Q: What does DFT (PBEsol) give for Bi3InSeTe5 [Cm] (remark: doubtful: the gap is so narrow that the bands may be inverted)?
A: The conduction-band effective mass is 0.15 mₑ.

Task: estimate the r2SCAN+rVV10 result for ordered MoS₀.₇₅Te₁.₂₅ [Cm, No. 8] (ε_[010] = -2.4%, uniaxial).
Answer: conduction-band effective mass 0.60 mₑ

Q: What does r2SCAN+D3(BJ) give for Ga2TeSe [R3m]?
A: The conduction-band effective mass is 0.15 mₑ.

Task: estimate the LDA (VWN) result for PbCdSSe [R3m, No. 160] (4 GPa).
Answer: conduction-band effective mass 0.20 mₑ

Task: estimate the rSCAN result for K₂CuAsCl₆ [Fm3̄m, No. 225].
Answer: conduction-band effective mass 0.35 mₑ

Task: estimate the DFT (PBE) result for K₂PdC₂ [P3̄m1, No. 164].
Answer: conduction-band effective mass 0.37 mₑ

Task: estimate the DFT-LDA result for ordered In₀.₅GaAl₀.₅O₃ [R3, No. 146] (ε_[11̄00] = -0.75%, uniaxial).
Answer: conduction-band effective mass 0.27 mₑ

Task: estimate the GFN1-xTB (tight binding) result for ordered Zr₀.₂₅Ti₀.₇₅O₂ [Cm, No. 8] (under biaxial strain of -2% in the (100) plane) (remark: doubtful).
Answer: conduction-band effective mass 2.78 mₑ

Task: estimate the PBE+D3(BJ) result for ordered Cd₀.₂₅Hg₀.₂₅Zn₀.₅S [P3m1, No. 156] (8 GPa).
Answer: conduction-band effective mass 0.13 mₑ

Q: What does DFT (PBEsol) give for ordered ZnS₀.₅Se₀.₅ [P3m1, No. 156] (ε_[0001] = +0.5%, uniaxial)?
A: The conduction-band effective mass is 0.13 mₑ.

Task: estimate the MS2 result for Cs2SnBr3I3 [Fmm2] (+4.5% shear strain between [001] and [010]).
Answer: conduction-band effective mass 0.29 mₑ

Q: What does PBE+SOC give for a sheet of SbNbC2 (-2.4% uniaxial strain in its plane, at right angles to a shortest lattice vector)?
A: The conduction-band effective mass is 0.24 mₑ.

Task: estimate the DFT (PBEsol) result for Al₃PAs₂ [Imm2, No. 44] (remark: doubtful).
Answer: conduction-band effective mass 0.31 mₑ

Task: estimate the DFT (PBEsol) result for SnGeO4 [P2/c].
Answer: conduction-band effective mass 0.17 mₑ

Q: What does DFT (PBE) give for ordered ZnSe₀.₅Te₀.₅ [P3m1, No. 156]?
A: The conduction-band effective mass is 0.10 mₑ.

Q: What does r2SCAN meta-GGA give for ordered ZnS₀.₇₅Se₀.₂₅ [Pm, No. 6]?
A: The conduction-band effective mass is 0.18 mₑ.